{"formula": "polar-face SiO2/4H-SiC interface model 2", "case": "C atom (bonded to 1 C at 1.68 Å and 4 Si at 1.79 to 1.92 Å; 2.0 Å from the defect's centre; 1.5 Å into the 4H-SiC from the interface at the Si face (0001) of 4H-SiC) at a C dangling bond (backed by three Si, a C adatom over a second-layer C) with added H (charge +2; 0.5 Å into the amorphous SiO2 from the interface at the Si face (0001) of 4H-SiC) in a stack", "xc": "r2SCAN ΔSCF on HSE06 geometries", "remark": "atoms' shifts narrowly missed their lab check; one small model of the interface; the defect has rebonded away from its first site", "C 1s XPS chemical shift from the mean binding energy in the defect-free 4H-SiC interior [eV]": 2.08}
{"formula": "the gas-phase dissociative ionization e⁻ + MnCp(CO)2(N2) → Mn(CO)2(N2) + Cp⁺ + 2 e⁻", "xc": "ωB97M-V//ωB97X-D3(BJ)", "remark": "the double hybrid and the other functionals disagree", "thermochemical threshold at 0 K [eV]": 12.57}
{"formula": "migration of the O atom deeper into Ru at its (10-11) surface", "case": "initial state: most stable surface site, final state: most stable subsurface site down to 2.15 Å, moving atom: the most weakly adsorbed of 3 O per cell (4.5 nm⁻²), others remain adsorbed", "xc": "r2SCAN+rVV10 on rescaled rev-vdW-DF2 geometries", "remark": "not checked against measurements", "overall electronic energy barrier (w/o ZPVE) [eV]": 3.08}
{"formula": "interstitial H in amorphous In-Sn-Zn oxide (In:Sn:Zn = 4:1:1)", "case": "mean over samples", "xc": "HSE06", "remark": "a learned potential made the glass; not checked against measurements; the RPA puts such levels lower in energy", "thermodynamic transition level (+1/-1) below EC (most favorable site per charge state, only hydride configurations at q = -1) [eV]": -1.36}
{"formula": "(111) surface of copper, initially bare, with 13.7 oxygen atoms added per square nanometer", "case": "recoil ejection of O from the surface, O knocked outward at 0° to the surface normal, no atom higher, 3 O-Cu bonds to the substrate, 0.66 nm² supercell at 0 K", "xc": "r2SCAN", "mean d_O-Cu to the surface prior to the kick [Å]": 1.81, "q_Bader of the kicked O (before the kick) [e]": -1.02, "average net atomic charge (Bader) per Cu atom bonded to it before the recoil is applied [e]": 0.62}
{"formula": "ring-opening step cyclo[CCCHCHCHCH]* -> CCHCHCHCHC* on the Pt(111) surface", "xc": "r2SCAN+rVV10//rev-vdW-DF2", "remark": "the same calculation in rev-vdW-DF2 missed its lab check", "forward activation barrier from the adsorbed reactant [eV]": 1.31}
{"formula": "bare tetragonal SrTiO3(001), TiO2-ended", "case": "recoil ejection of O from the surface, kick along the outward normal to the O atom, which has 2 O-Sr and 2 O-Ti bonds to the surface and is outermost, 1.21 nm² cell at 0 K, one trajectory after a recoil of 10.23 eV", "xc": "r2SCAN molecular dynamics", "vertical rise Δz of O at 54.08 fs [Å]": 3.57, "vertical rise Δz of O at 69.53 fs [Å]": 4.04}
{"formula": "a-In–Ga–Zn–O with cation ratio In:Ga:Zn = 2:3:1", "case": "O atom (bonded to 1 In and 2 Ga; 3.11 Å from the defect) at an O vacancy (charge +2; the missing O was bonded to 2 In, 1 Ga and 1 Zn; nearest metals In at 2.3 Å, In at 2.6 Å, Zn at 2.7 Å, Ga at 2.7 Å and In at 3.4 Å)", "xc": "r2SCAN", "remark": "not checked against measurements; a learned potential made the glass; without the cell's charged background, about 0.2 eV higher per unit of positive charge; with the core hole its sign may differ", "ΔEB(O 1s, initial state) with respect to the pristine-film O average [eV]": 0.30, "initial-state ΔBE(O 1s) vs. the same atom without the defect [eV]": -0.27}
{"formula": "MgF2 surface with (110) orientation", "case": "ligand transfer F* + SiCl4 → Cl* + SiFCl3, which hands Cl to a top Mg atom (originally bonded to 5 F), 1.58 nm² slab cell", "xc": "ωB97M-V//r2SCAN+rVV10", "remark": "r2SCAN+rVV10 missed its lab check on barriers", "barrier height measured from the adsorbed state [eV]": 0.68, "relative energy of the transition state, with the separated reactants as zero [eV]": -0.04, "ETS − E_products(ads) [eV]": 0.38}
{"formula": "α-cristobalite SiO2(101) with 4.9 single silanols per nm²", "case": "Ga atom (bonded to 2 C and Cl, and to O of the surface) of intact adsorbed GaMe2Cl, coverage 0.61 per nm²", "xc": "HSE06 ΔSCF on r2SCAN+rVV10 geometries", "remark": "its lab check passed, but had no case like this; its calibration, in a metal, may not carry over", "Ga 2p3/2 binding energy (referenced to the vacuum level of the adsorbate-free surface, calibrated to one measured line) [eV]": 1123.17}
{"formula": "anatase-type TiO2 with a clean exposed (101) plane", "case": "ordered monolayer of C6H6O (R-OH → RO* + H*, R = phenyl, H* on a surface anion), 5.17 molecules/nm², 2 per cell", "xc": "rev-vdW-DF2", "remark": "this kind of calculation missed its lab check; such tilts were far too large", "mean chain tilt from the substrate normal [°]": 12.5}
{"formula": "LaCl3(s)", "sg": "P63/m", "case": "etch reaction LaCl3(s) + CH3SH(g) → LaCl2(SCH3)(g) + HCl(g)", "xc": "ωB97M-V//r2SCAN+rVV10", "remark": "only r2SCAN+rVV10 has a lab check's verdict", "overall reaction energy, normalised to the number of atoms removed [eV]": 4.70}